When Mg2Zn4Se4TeS (Cm) is calculated with PBEsol, the formation energy per atom is -0.8 eV atom⁻¹.
When C14H8O2 (P21/c, monoclinic) (at 0.5 GPa) is calculated with MS1 (remark: doubtful), the harmonic average of the effective mass of holes over crystal directions is 2.526 m0.
We ran HSE12s+SOC on In5PAs3Sb (Imm2, orthorhombic) and found that its theoretical direct band gap is 0.234 eV.
When HfWO5 (hafnium tungsten oxide) (Pm, monoclinic) (+2% biaxial strain in the (001) plane) is calculated with PET-OMat-S (machine-learned potential), the volume is 14 Å3/atom.
When intermetallic TaPd8 (I4/mmm, tetragonal) is calculated with r2SCAN, the a-axis lattice constant is 8.292 Å, the c-axis lattice parameter is 3.934 Å, the density ρ is 12.67 g/cm^3 and the average nearest-neighbor distance is 2.720 Å.
When intermetallic Ti2AuAl (I4/mmm, tetragonal) (on the lattice of Hf2AuAl) is calculated with PBEsol, the theoretical band gap is 0.0 eV.
When BaBiF6 (barium bismuth fluoride) (R-3m, rhombohedral) is calculated with r2SCAN, the a-axis lattice constant is 7.649 Å, the c-axis lattice parameter is 7.692 Å, the density ρ is 5.883 g/cm^3, the average nearest-neighbor distance is 2.224 Å, the shortest bond length from Ba to its first coordination sphere is 2.795 Å and the largest Ba–ligand distance in the first coordination shell is 2.938 Å.
We ran r2SCAN+SOC on intermetallic Fe5Ga (P4/mmm, tetragonal) and found that its net spin moment is 2.2 μ_B/atom.
We ran LDA on C4H10F4SiS2 (P21/c, monoclinic) (remark: doubtful) and found that its harmonic average of the effective mass of holes over crystal directions is 9.249 m0.
When HfNb5WN7 (I4mm) is calculated with r2SCAN, the volume is 11 Å3/atom.
We ran SCAN0 on Ag2MgSiS2Se2 (C2, monoclinic) and found that its theoretical direct band gap is 3.160 eV.
When PbZnTe2 (R3m) (-1% biaxial strain in the (0001) plane) is calculated with HSE06+D3, the volume is 35 Å3/atom.
We ran HSE06 on AgErS2 (silver erbium sulfide) (R-3m, rhombohedral) and found that its largest local spin magnetic moment μ_spin is 2.959 Bohr magnetons.
When Zr3S2Se2Te2 (P3m1, trigonal) is calculated with r2SCAN+D3(BJ), the volume is 27 Å3/atom.
We ran DD-RSH-CAM on PtSCl2 (P-1) (-2.4% biaxial strain in the (100) plane) and found that its theoretical band gap is 3.5 eV.
When Sr2SnTe3 (strontium tin telluride) (P-3m1, trigonal) is calculated with r2SCAN, the electron effective mass m* is 0.26 m0.
We ran HSE06 on Hf4PbC2Se (P-6m2, hexagonal) and found that its theoretical band gap is 0.0 eV.
When paraelectric thiourea (CH4N2S) is calculated with B3PW91, the theoretical direct band gap is 4.989 eV.
When AgLi2LaBi2 (P-3m1) is calculated with PET-OMAD-S (machine-learned potential), the volume is 23 Å3/atom.
We ran HSE06 on Ba2Ca2Hg2AsPBi2 (Cm, monoclinic) and found that its theoretical direct band gap is 0.283 eV.
We ran r2SCAN on intermetallic ScMnPt2 (P4/mmm, tetragonal) (-3.6% biaxial strain in the (001) plane, other dimensions held) and found that its net spin moment is 1.0 μ_B/atom.
We ran HSE06 on Cr3NbV2N6 (P3m1) (remark: doubtful) and found that its theoretical band gap is 0.0 eV.
When SnSi4C3Ge2 (Imm2, orthorhombic) (+1% biaxial strain in the (100) plane, other dimensions held) is calculated with r2SCAN+rVV10, the mean density of states in a window of roughly ±0.2 eV centred on EF is 0.144 states/eV per atom, the E(ε) − E(0) is 1.093 meV per atom and the mean in-plane stress σ∥ (positive = tensile) is 1.182 GPa.
We ran rVV10 on Pt3Ni4Cu (I4/mmm) (at 10 GPa) (remark: doubtful) and found that its volume is 13 Å3/atom.